Computed values

Compound, Case, Theory, Remark, Only stable charge [e]
GaAs, V_Ga–Li_i, HSE, the atom fills the vacancy; shallow levels aren't counted, -2